Simulation summary

BiSb3S2Se4 in Pm by rVV10 → atomic volume 27.8 Å^3/atom
Y3Zr3TaN8 in R-3m by SG4 → N(E) within ~0.4 eV of E_F 0.180 states/eV per atom
YAlO3 in Pnma, Ca substituting for Y, 1 in 8 by r²SCAN (remark: doubtful: the moment doesn't fit the electron count, so bands are partly filled on this k-mesh) → net spin magnetization integrated over the cell 0.862 μB, max. atomic spin moment m_s 0.085 μB
Ru4GeSi3 in P4/mmm by r²SCAN → E_f -0.53 eV per atom
BaPb3SeS3 in I4/mmm by HSE06 → E_f -0.98 eV per atom
Ta2Nb2CN3 in P-3m1 by r2SCAN+SOC → N(E) within ~0.2 eV of E_F 0.371 states/eV per atom
In4Ga2P5As in Cm, neutral phosphorus vacancy (V_P) (site 3 of 5), 36-site supercell, all Δμ = 0 relative to the elemental phases by GGA-PBEsol → E_form 2.13 eV
CdZn4O5 in I-4m2, substitutional bismuth on the cadmium site (Bi_Cd), 1 out of 5 by GGA-PBEsol → energy of substitution 0.86 eV